Simulation summary

formula & symmetry & method & remark & ΔH_mix relative to Sn4SSe2Te (P4/mmm) and Pb4SSe2Te (P4/mmm) [meV per atom] \\
\hline
Sn3PbSSe2Te & I4/mmm & r2SCAN meta-GGA & doubtful: the cell and its end members may not have kept one structure & 1.486 \\
Pb5Sn3S2Se4Te2 & I4/mmm & r2SCAN meta-GGA & doubtful: the cell and its end members may not have kept one structure & 9.336 \\